First-principles data

DFT (r2SCAN) gives Zr3Ge2 (P4/mbm) a shear modulus of 86 GPa and a Young's modulus of 211 GPa.
DFT (r2SCAN) predicts that HfTi$_4$Bi$_4$ (I4/m, No. 87) has a shear modulus of 27 GPa and a Young's modulus of 69 GPa.